DFT results

r2SCAN predicts that a vacancy of C in C [Fd-3m] (net spin 0 μB at charge 0 and 1 μB at charge -1, in a metastable form at charge -1) (remark: the spin is unsure; may be a broken-symmetry spin state; such values missed their lab check) has a full width at half maximum of the emission band at 0 K for electron capture at charge 0 of 0.20 eV and a PL band width W(0 K) for hole capture by the -1 state of 0.23 eV. HISS gives the Te–vacancy pair in Si (total magnetization (μB): 1 for q = +1, 2 for q = 0) (remark: the spin is unsure; such values missed their lab check) a full width at half maximum of the emission band at 0 K for electron capture at charge +1 of 0.14 eV.